With HSE06 on r2SCAN geometries, we obtain for an O atom (bonded to 1 In and 3 Zn; 3.13 Å from the defect) at an O vacancy holding two H (charge 0; as two H on metals; the missing O was bonded to 1 In, 1 Ga and 1 Zn; nearest metals Ga at 2.2 Å, Zn at 2.2 Å, In at 2.3 Å, Zn at 3.3 Å and Zn at 3.5 Å) in non-crystalline In–Ga–Zn oxide with [In]:[Ga]:[Zn] = 1:3:6 (remark: such values missed their lab check; a learned potential made the glass) a quadrupole coupling C_Q of ¹⁷O of -2.21 MHz.
With DFT (r2SCAN), we obtain for an O atom (bonded to 1 In, 1 Ga and 1 Zn; 3.66 Å from the defect) at an O vacancy holding one H (charge -1; as H on metal; the missing O was bonded to 2 Ga and 1 Zn; nearest metals Zn at 1.4 Å, Ga at 1.4 Å, Ga at 2.0 Å, Zn at 3.4 Å and Zn at 3.7 Å) in amorphous InGaZnO4 (cooled at 3 K/ps) (remark: such values missed their lab check; a learned potential made the glass; it may ionize in a larger cell; metals trap two of the electrons, and in HSE06 such forms are almost never as stable as charge +1) a quadrupole coupling C_Q of ¹⁷O of 4.55 MHz and a field-gradient asymmetry η of 0.63.
Calculations on an O atom (bonded to 1 In and 2 Ga; 3.76 Å from the defect) at an O vacancy holding two H (charge +2; as one H on metal and a hydroxyl; the missing O was bonded to 4 In; nearest metals In at 2.0 Å, In at 2.3 Å, In at 2.4 Å, In at 2.7 Å and In at 3.6 Å) in non-crystalline In–Ga–Zn oxide with [In]:[Ga]:[Zn] = 2:1:1 with HSE06 on r2SCAN geometries (remark: such values missed their lab check; a learned potential made the glass) yield a quadrupole coupling C_Q of ¹⁷O of 4.10 MHz.
With HSE06 on r2SCAN geometries, we obtain for an O atom (bonded to 3 Ga; 3.45 Å from the defect) at interstitial H (charge -1; as a hydroxyl; nearest metals Ga at 2.5 Å, Ga at 2.5 Å, Ga at 2.7 Å, Ga at 3.0 Å and Ga at 3.1 Å) in amorphous InGaO_x (In/Ga = 1/5) (remark: such values missed their lab check; a learned potential made the glass; metals trap two of the electrons, and in HSE06 such forms are almost never as stable as charge +1; includes a lasting rearrangement of the glass) a quadrupole coupling C_Q of ¹⁷O of 4.32 MHz.
With HSE06 on r2SCAN geometries, we obtain for an O atom (bonded to 3 In and 1 Ga; 2.99 Å from the defect) at an O vacancy (charge +2; the missing O was bonded to 2 In and 2 Ga; nearest metals Ga at 2.2 Å, In at 2.6 Å, In at 2.7 Å, Ga at 2.7 Å and Ga at 3.4 Å) in amorphous InGaO_x (In/Ga = 2/1) (remark: such values missed their lab check; a learned potential made the glass) a quadrupole coupling C_Q of ¹⁷O of 1.51 MHz.
With LAK on r2SCAN geometries, we obtain for an O atom (bonded to 3 In; 3.36 Å from the defect) at an O vacancy holding one H (charge -1; as H on metal; the missing O was bonded to 4 In; nearest metals Ga at 1.6 Å, In at 2.2 Å, In at 2.3 Å, In at 2.6 Å and In at 3.7 Å) in amorphous InGaO_x (In/Ga = 3/1) (remark: such values missed their lab check; a learned potential made the glass; it may ionize in a larger cell; metals trap two of the electrons, and in HSE06 such forms are almost never as stable as charge +1) a quadrupole coupling C_Q of ¹⁷O of 3.64 MHz.
Calculations on an O atom (bonded to 2 In and 1 Zn; 3.96 Å from the defect) at interstitial H (charge -1; as a hydroxyl; nearest metals Zn at 2.3 Å, In at 2.6 Å, In at 2.8 Å, Zn at 2.9 Å and In at 2.9 Å) in amorphous In-Ga-Zn oxide (In:Ga:Zn = 5:1:6) with HSE06 on r2SCAN geometries (remark: such values missed their lab check; a learned potential made the glass; it may ionize in a larger cell; metals trap two of the electrons, and in HSE06 such forms are almost never as stable as charge +1) yield a quadrupole coupling C_Q of ¹⁷O of 3.35 MHz.
With DFT (r2SCAN), we obtain for an O atom (bonded to 3 Ga; 2.42 Å from the defect) at interstitial H (charge -1; as H on metal; nearest metals Ga at 1.7 Å, Ga at 2.0 Å, Ga at 2.2 Å, Ga at 2.7 Å and Ga at 2.9 Å) in amorphous GaZnO_x (Ga/Zn = 5/1) (remark: such values missed their lab check; a learned potential made the glass; usually not the lowest form at this charge) a quadrupole coupling C_Q of ¹⁷O of 5.81 MHz and a field-gradient asymmetry η of 0.66.
Calculations on an O atom (bonded to 3 In and 1 Zn; 3.55 Å from the defect) at an O vacancy holding two H (charge +2; as one H on metal and a hydroxyl; the missing O was bonded to 2 In and 2 Ga; nearest metals Ga at 1.8 Å, Ga at 2.2 Å, In at 2.4 Å, In at 2.5 Å and Zn at 3.5 Å) in non-crystalline In–Ga–Zn oxide with [In]:[Ga]:[Zn] = 4:2:3 with LAK on r2SCAN geometries (remark: such values missed their lab check; a learned potential made the glass) yield a quadrupole coupling C_Q of ¹⁷O of -1.52 MHz.
Calculations on an O atom (bonded to 1 In, 1 Ga and 2 Zn; 3.85 Å from the defect) at interstitial H (charge -1; as a hydroxyl; nearest metals Zn at 2.4 Å, Zn at 2.4 Å, Zn at 2.6 Å, In at 2.9 Å and In at 3.0 Å) in non-crystalline In–Ga–Zn oxide with [In]:[Ga]:[Zn] = 2:1:2 with DFT (r2SCAN) (remark: such values missed their lab check; a learned potential made the glass; it may ionize in a larger cell; metals trap two of the electrons, and in HSE06 such forms are almost never as stable as charge +1; includes a lasting rearrangement of the glass; the sign means little, as η is near 1) yield a quadrupole coupling C_Q of ¹⁷O of 1.54 MHz and a field-gradient asymmetry η of 0.92.
Calculations on an O atom (bonded to 3 Ga; 3.63 Å from the defect) at interstitial H (charge -1; as a hydroxyl; nearest metals Ga at 2.2 Å, Ga at 2.7 Å, Ga at 3.0 Å, Ga at 3.2 Å and Ga at 3.3 Å) in non-crystalline Ga2O3 with LAK on r2SCAN geometries (remark: such values missed their lab check; a learned potential made the glass; metals trap two of the electrons, and in HSE06 such forms are almost never as stable as charge +1; includes a lasting rearrangement of the glass) yield a quadrupole coupling C_Q of ¹⁷O of 2.99 MHz.
Calculations on an O atom (bonded to 2 In and 2 Zn at 1.98 to 2.21 Å) (the lower in coupling of 2 such) in non-crystalline In–Ga–Zn oxide with [In]:[Ga]:[Zn] = 3:1:2 (defect-free, quenched sample 2) with r2SCAN with semicore states (remark: such values missed their lab check; a learned potential made the glass) yield a quadrupole coupling C_Q of ¹⁷O of -1.69 MHz.
Calculations on an O atom (bonded to 3 In and 1 Zn; 3.94 Å from the defect) at interstitial H (charge +1; as a hydroxyl; nearest metals Zn at 2.3 Å, In at 2.6 Å, In at 2.7 Å, In at 2.7 Å and Zn at 3.0 Å) in non-crystalline In–Ga–Zn oxide with [In]:[Ga]:[Zn] = 5:1:3 with HSE06 on r2SCAN geometries (remark: such values missed their lab check; a learned potential made the glass) yield a quadrupole coupling C_Q of ¹⁷O of -2.26 MHz.
Calculations on an O atom (bonded to 1 In, 1 Ga and 2 Zn; 3.00 Å from the defect) at an O vacancy holding one H (charge +1; as H on metal; the missing O was bonded to 1 In and 3 Zn; nearest metals Zn at 1.7 Å, Zn at 1.9 Å, In at 2.2 Å, Zn at 2.5 Å and Ga at 3.6 Å) in amorphous In-Ga-Zn oxide (In:Ga:Zn = 1:1:4) with LAK on r2SCAN geometries (remark: such values missed their lab check; a learned potential made the glass) yield a quadrupole coupling C_Q of ¹⁷O of 2.56 MHz.
Calculations on an O atom (bonded to 4 In; 2.78 Å from the defect) (the lower in coupling of 2 such) at interstitial H (charge -1; as H on metal; nearest metals In at 1.8 Å, In at 2.3 Å, In at 2.5 Å, In at 2.5 Å and In at 3.2 Å) in non-crystalline In2O3 with LAK on r2SCAN geometries (remark: such values missed their lab check; a learned potential made the glass; usually not the lowest form at this charge) yield a quadrupole coupling C_Q of ¹⁷O of 2.45 MHz.
With DFT (r2SCAN), we obtain for an O atom (bonded to 2 In and 1 Ga; 3.06 Å from the defect) at an O vacancy holding one H (charge -1; as H on metal; the missing O was bonded to 1 In, 1 Ga and 2 Zn; nearest metals In at 1.9 Å, Ga at 1.9 Å, Zn at 2.4 Å, Zn at 2.4 Å and Zn at 3.4 Å) in non-crystalline In–Ga–Zn oxide with [In]:[Ga]:[Zn] = 2:1:3 (remark: such values missed their lab check; a learned potential made the glass; it may ionize in a larger cell; metals trap two of the electrons, and in HSE06 such forms are almost never as stable as charge +1) a quadrupole coupling C_Q of ¹⁷O of 4.43 MHz and a field-gradient asymmetry η of 0.76.